First-principles data

crystal & symmetry & case & functional & remark & result \\
\hline
Pt & Fm-3m & interstitial He at the intrinsic stacking fault on (111) & r2SCAN & not checked against measurements & segregation energy for the most stable site in the planar fault, with negative values meaning binding -0.859 eV \\
C_Al in NiAl(100) (Al termination, depth 2.9 Å) & - & - & RPBE on rescaled rev-vdW-DF2 geometries & the same calculation in rev-vdW-DF2 missed its lab check on pure metals; metastable, as a structure with a displaced host atom lies lower; reference state: a host atom moved far off its site; reference state: metastable, as a structure with a displaced host atom lies lower & segregation energy ΔE_seg referenced to a like site 5.7 Å beneath the surface (negative values favour this site) -0.36 eV \\
zinc sulfide & F-43m & As_S at the ISF on the (111) plane, defect charge of -1 & PBEsol on r²SCAN geometries & not checked against measurements & dopant segregation energy at the site closest to the fault plane, taken from the side of the polar fault with the lower dopant energy, negative values meaning segregation is favored 0.022 eV; minimum segregation energy over sites near the planar fault, for the side of the polar fault on which the defect has the lower energy, negative if bound to the fault 0.004 eV \\
hafnium & P63/mmc & interstitial oxygen atom at an I₂-type stacking fault on (0001) & RPBE on r²SCAN geometries & not checked against measurements & segregation energy for the most stable site in the planar fault, with negative values meaning binding -0.044 eV \\
Os & P63/mmc & Y on Os's site at the I2 stacking fault on (0001) & RPBE on r²SCAN geometries & not checked against measurements & segregation energy at the site closest to the fault plane (negative = bound) -1.131 eV \\
silicon carbide & P63mc & O_Si at a triple Shockley stacking fault (3SSF) of type (5,3) on (0001), polytype 4H, Zhdanov numbers along the outward normal of the Si face, net charge 0 & r²SCAN (VASP) & not checked against measurements & segregation energy at the site closest to the fault plane (relative to the bulk hexagonal site, negative if bound) 0.003 eV; minimum segregation energy near the stacking fault (bulk h-site reference, negative for binding) -0.009 eV \\
gold & Fm-3m & substitutional Sn solute on the Au site at a coherent (111) twin boundary & r²SCAN (VASP) & not checked against measurements & segregation energy at the site closest to the fault plane (negative = bound) -0.047 eV \\
Rh in place of one Si atom 1.5 Å below the Si-terminated IrSi(011) surface & - & axes b < a < c & RPBE on rescaled rev-vdW-DF2 geometries & the same calculation in rev-vdW-DF2 missed its lab check on pure metals; a whole plane shifted sideways, so it may depend on the slab's size; reference state: a whole plane shifted sideways, so it may depend on the slab's size & segregation energy ΔE_seg referenced to a like site 4.5 Å beneath the surface (negative values favour this site) -0.44 eV \\
cadmium selenide & P63mc & Mg substituting for Cd at the I2 intrinsic stacking fault on (0001), defect charge of 0 & r²SCAN (VASP) & not checked against measurements & segregation energy at the site closest to the fault plane (negative = bound) 0.006 eV; E_seg at the most stable site near the fault, negative for binding 0.002 eV \\